Simulation summary

compound & space group & system & functional & remark & result \\
\hline
Cr3Si-type Mo$_3$Si & - & hafnium incorporated on the molybdenum sublattice, dopant: Hf, 4.17% & r²SCAN & - & density of states within about 0.4 eV of the Fermi level 0.452 states/eV per atom \\
hexagonal Bi$_3$Ag$_2$Au$_3$ & P6$_3$/mcm & neutral silver antisite on the gold site, supercell size: 32 atoms & r²SCAN-L & doubtful: the cells may differ in a second way, such as a distortion that only some of them made, so their differences needn't come from the stated change & density of states within about 0.4 eV of the Fermi level 0.355 states/eV per atom \\
orthorhombic Au$_3$Ba$_2$Si & Pmm2 & neutral gold vacancy defect (next to 2 Si), supercell size: 24 atoms & r²SCAN & - & density of states within about 0.4 eV of the Fermi level 0.550 states/eV per atom \\
Co2InAg3Cu4 & Amm2 & - & HSE & - & density of states within about 0.4 eV of the Fermi level 0.272 states/eV per atom; spin polarisation near the Fermi level -10.29 %; largest spin moment on one atom 1.919 μB \\